Computed values

SnCl3 (R3)
functional: DFT-HSE06
computed bandgap energy: 3.12 eV

BiBaK (P$\bar{6}$2m, #189)
functional: r2SCAN+rVV10
volume: 42.0 Å³ per atom

Mn$_{2}$CaSb$_{2}$ (P$\bar{3}$m1, #164), start: r²SCAN
functional: DFT (r2SCAN)
band gap of the r2SCAN starting point for G0W0: 0.42 eV

MgCu2-type Fe$_{2}$Sc
functional: DFT-r2SCAN
D$_{calc}$: 5.97 g/cm³
E$_{compound}$ − E$_{competing}$ phases: -76 meV/atom
cohesive energy (E$_{coh}$): 4.62 eV per atom
density of states at the Fermi energy: 0.63 per eV per atom

CdI2-type GeI$_{2}$ (P$\bar{3}$m1, #164)
functional: r2SCAN+D4
D$_{calc}$: 4.99 g/cm³
E$_{compound}$ − E$_{competing}$ phases: -27 meV/atom

AlAuHf (P6$_{3}$/mmc, #194)
functional: r2SCAN+rVV10
magnetic moment per atom: 0.00 μB per atom

Tl$_{3}$Sr (P6$_{3}$/mmc, #194)
functional: PBEsol with the coupling to phonons
linear specific heat coefficient: 10.11 mJ/(mol K²)

NiZn$_{2}$GeO$_{5}$ (Cm, #8)
functional: DFT-r2SCAN
E$_{f}$: -1.50 eV per atom

Ir$_{2}$Nb$_{3}$Li$_{21}$Te$_{4}$ (P4/nmm, #129), spin-unpolarized
functional: DFT-r2SCAN
volume: 20.6 Å³ per atom

Zr2NCl2 (P-3m1)
functional: a learned potential, harmonic, on a structure that the potential relaxed and DFT didn't
minimum optical mode frequency at Γ from a machine-learning force field (MLFF, imaginary modes negative): 139 cm^-1
ω$_{max}$(Γ) (MLIP, no LO-TO splitting): 586 cm^-1
lowest phonon frequency at cell-doubling wavevectors from a machine-learning potential (negative if imaginary): 18 cm^-1
largest imaginary phonon frequency from a machine-learning potential (given as negative, 0 if none): 0 cm^-1
phonon ω$_{max}$ (MLIP): 588 cm^-1
MLIP-predicted mean phonon wavenumber: 267 cm^-1

PtSr$_{2}$SiC$_{6}$ (P$\bar{6}$m2, #187)
functional: DFT-PBEsol
magnetic moment per atom: 0.00 μB per atom

GdF3 (Fm-3m)
functional: DFT-r2SCAN
D$_{calc}$: 8.10 g/cm³
E$_{compound}$ − E$_{competing}$ phases: 245 meV/atom
cohesive energy (E$_{coh}$): 5.83 eV per atom
measured: GdF3 (Pnma): density = 7.05 g/cm³